Simulation summary

* α-cristobalite SiO2(101) with a single-silanol density of 4.9 nm⁻², band of the O-H stretch of OH bonded to Si (2 modes per cell) at the reacting site before the step O-H* + InMe3 → O-InMe2* + CH4, 1.6 nm² cell: rev-vdW-DF2 (remark: not checked against measurements) absolute IR intensity A per cell (E-field perpendicular to the surface) 6.0 km/mol